Formula  Symmetry  Functional  Lowest optical-branch frequency at the BZ center (negative for an imaginary mode) [cm-1]
NbW4Ge3Si7  Cm  PET-OMat-S (machine-learned potential)  97.40